crystal & case & theory & remark & result \\
\hline
wurtzite GaN with B on 16.7% of the cation sites & (0001) film at -3% biaxial strain, one quasi-random Ga40B8N48 cell, single domain & r²SCAN+rVV10 & this method missed its lab check & piezoelectric constant d33,f of a clamped film (along its normal) -0.53 pm/V \\
ZrO$_{2}$:Ba (Pca2₁, 6.25% cation-site substitution, 3.12% of O sites vacant for charge balance) & (111) film with ε$_{xx}$ = ε$_{yy}$ = +2% in the film plane, one quasirandom Zr$_{30}$Ba$_{2}$O$_{62}$ supercell, monodomain, index 1 for the long axis, index 3 for the polarization direction relative to fluorite & r²SCAN+rVV10 & not checked against measurements; the polar phase is strongly distorted & piezoelectric constant d33,f of a clamped film (along its normal) 4.06 pm/V \\
wurtzite-type AlN with scandium substituted on 41.7% of the cation sites & (0001) film, -3% epitaxial strain, one Al$_{28}$Sc$_{20}$N$_{48}$ SQS supercell, single-domain state & PBEsol & not checked against measurements & piezoelectric constant d33,f of a clamped film (along its normal) 7.61 pm/V \\
polar orthorhombic (Pca21) Hf0.5Zr0.5O2 with Sr on 3.12% of the cation sites and compensating vacancies on 1.56% of the O sites & (001) film at +3% biaxial strain, one quasi-random Zr16Hf15SrO63 cell, single domain, axis 1 the long one and 3 along the polarization as counted from fluorite & r²SCAN+rVV10 & not checked against measurements & piezoelectric constant d33,f of a clamped film (along its normal) -8.98 pm/V \\
polar orthorhombic (Pca21) HfO2 with uncompensated vacancies on 1.56% of the O sites & (001) film at -2% biaxial strain, Hf32O63 cell, single domain, axis 1 the long one and 3 along the polarization as counted from fluorite & PBEsol & not checked against measurements & piezoelectric constant d33,f of a clamped film (along its normal) -2.19 pm/V \\
wurtzite GaN co-doped with Mg (16.7% of cation sites) and Si (16.7% of cation sites) & (0001) film, +2% epitaxial strain, one Ga$_{32}$Mg$_{8}$Si$_{8}$N$_{48}$ SQS supercell, single-domain state & PBEsol & the same calculation in r2SCAN+rVV10 missed its lab check & piezoelectric constant d33,f of a clamped film (along its normal) 4.05 pm/V \\
wurtzite GaN co-doped with Zn (16.7% of cation sites) and Ti (16.7% of cation sites) & (0001) film, 0% epitaxial strain, one Ga$_{32}$Zn$_{8}$Ti$_{8}$N$_{48}$ SQS supercell, single-domain state & r²SCAN+rVV10 & this method missed its lab check & piezoelectric constant d33,f of a clamped film (along its normal) 3.03 pm/V \\
polar orthorhombic (Pca21) Hf0.5Zr0.5O2 with Ca on 3.12% of the cation sites and compensating vacancies on 1.56% of the O sites & (111) film at +1% biaxial strain, one quasi-random Zr16Hf15CaO63 cell, single domain, axis 1 the long one and 3 along the polarization as counted from fluorite & r²SCAN & not checked against measurements & piezoelectric constant d33,f of a clamped film (along its normal) -1.60 pm/V \\
wurtzite AlN co-doped with Mg (8.33% of cation sites) and Si (8.33% of cation sites) & (0001) film, +3% epitaxial strain, one Al$_{40}$Mg$_{4}$Si$_{4}$N$_{48}$ SQS supercell, single-domain state & r²SCAN & the same calculation in r2SCAN+rVV10 missed its lab check & piezoelectric constant d33,f of a clamped film (along its normal) 7.54 pm/V \\
wurtzite-type GaN with scandium substituted on 25% of the cation sites & (0001) film, +2% epitaxial strain, one Ga$_{36}$Sc$_{12}$N$_{48}$ SQS supercell, single-domain state & PBEsol & the same calculation in r2SCAN+rVV10 missed its lab check & piezoelectric constant d33,f of a clamped film (along its normal) 9.65 pm/V \\
wurtzite AlN co-doped with Ca (16.7% of cation sites) and Zr (16.7% of cation sites) & (0001) film, +3% epitaxial strain, one Al$_{32}$Ca$_{8}$Zr$_{8}$N$_{48}$ SQS supercell, single-domain state & LDA & the same calculation in r2SCAN+rVV10 missed its lab check & piezoelectric constant d33,f of a clamped film (along its normal) 19.74 pm/V \\
HfO$_{2}$:Ti (Pca2₁, Ti on 18.8% of cation sites) & fully relaxed, one Hf$_{26}$Ti$_{6}$O$_{64}$ special quasirandom structure (SQS), single-domain, x_1 along the long axis and x_3 along P, with P referenced to fluorite & r²SCAN+rVV10 & not checked against measurements; functionals disagree widely & piezoelectric constant d33,f of a clamped film (along c) -5.53 pm/V \\
wurtzite-type AlN with lutetium substituted on 33.3% of the cation sites & (0001) film, -2% epitaxial strain, one Al$_{32}$Lu$_{16}$N$_{48}$ SQS supercell, single-domain state & r²SCAN & the same calculation in r2SCAN+rVV10 missed its lab check & piezoelectric constant d33,f of a clamped film (along its normal) 5.65 pm/V \\
wurtzite-type AlN with indium substituted on 33.3% of the cation sites & (0001) film, -3% epitaxial strain, one Al$_{32}$In$_{16}$N$_{48}$ SQS supercell, single-domain state & r²SCAN & the same calculation in r2SCAN+rVV10 missed its lab check & piezoelectric constant d33,f of a clamped film (along its normal) 2.03 pm/V \\
polar orthorhombic (Pca21) Hf0.5Zr0.5O2 with Al on 6.25% of the cation sites, Si on 3.12% of the cation sites and compensating vacancies on 1.56% of the O sites & stress-free, one quasi-random Zr15Hf14Al2SiO63 cell, single domain, axis 1 the long one and 3 along the polarization as counted from fluorite & r²SCAN+rVV10 & not checked against measurements; the polar phase is strongly distorted & piezoelectric constant d33,f of a clamped film (along c) -4.53 pm/V \\
polar orthorhombic (Pca21) HfO2 with La on 6.25% of the cation sites and compensating vacancies on 1.56% of the O sites & (001) film at +2% biaxial strain, one quasi-random Hf30La2O63 cell, single domain, axis 1 the long one and 3 along the polarization as counted from fluorite & r²SCAN & not checked against measurements & piezoelectric constant d33,f of a clamped film (along its normal) -7.03 pm/V \\
wurtzite AlN co-doped with Mg (16.7% of cation sites) and Hf (16.7% of cation sites) & (0001) film, -2% epitaxial strain, one Al$_{32}$Mg$_{8}$Hf$_{8}$N$_{48}$ SQS supercell, single-domain state & r²SCAN & the same calculation in r2SCAN+rVV10 missed its lab check & piezoelectric constant d33,f of a clamped film (along its normal) 5.90 pm/V \\
wurtzite AlN co-doped with Mg (8.33% of cation sites) and Ti (8.33% of cation sites) & (0001) film, -3% epitaxial strain, one Al$_{40}$Mg$_{4}$Ti$_{4}$N$_{48}$ SQS supercell, single-domain state & r²SCAN+rVV10 & this method missed its lab check & piezoelectric constant d33,f of a clamped film (along its normal) 2.96 pm/V \\
wurtzite-type GaN with gadolinium substituted on 8.33% of the cation sites & (0001) film, +1% epitaxial strain, one Ga$_{44}$Gd$_{4}$N$_{48}$ SQS supercell, single-domain state & LDA & the same calculation in r2SCAN+rVV10 missed its lab check & piezoelectric constant d33,f of a clamped film (along its normal) 3.91 pm/V \\
ZrO$_{2}$:Ga (Pca2₁, 6.25% cation-site substitution, 1.56% of O sites vacant for charge balance) & (001) film with ε$_{xx}$ = ε$_{yy}$ = +2% in the film plane, one quasirandom Zr$_{30}$Ga$_{2}$O$_{63}$ supercell, monodomain, index 1 for the long axis, index 3 for the polarization direction relative to fluorite & LDA & not checked against measurements & piezoelectric constant d33,f of a clamped film (along its normal) -5.74 pm/V \\
ZrO$_{2}$:Gd (Pca2₁, 6.25% cation-site substitution, 1.56% of O sites vacant for charge balance) & (001) film with ε$_{xx}$ = ε$_{yy}$ = 0% in the film plane, one quasirandom Zr$_{30}$Gd$_{2}$O$_{63}$ supercell, monodomain, index 1 for the long axis, index 3 for the polarization direction relative to fluorite & PBEsol & not checked against measurements & piezoelectric constant d33,f of a clamped film (along its normal) -3.20 pm/V \\
AlN in the B4 (wurtzite) structure & film orientation (0001), biaxial strain -1%, domain state: single & PBEsol & not checked against measurements & piezoelectric constant d33,f of a clamped film (along its normal) 3.67 pm/V \\
polar orthorhombic (Pca21) HfO2 with Gd on 6.25% of the cation sites and compensating vacancies on 1.56% of the O sites & (001) film at +1% biaxial strain, one quasi-random Hf30Gd2O63 cell, single domain, axis 1 the long one and 3 along the polarization as counted from fluorite & r²SCAN+rVV10 & not checked against measurements & piezoelectric constant d33,f of a clamped film (along its normal) -4.61 pm/V \\
wurtzite-type GaN with lanthanum substituted on 16.7% of the cation sites & (0001) film, -2% epitaxial strain, one Ga$_{40}$La$_{8}$N$_{48}$ SQS supercell, single-domain state & PBEsol & the same calculation in r2SCAN+rVV10 missed its lab check & piezoelectric constant d33,f of a clamped film (along its normal) 2.28 pm/V \\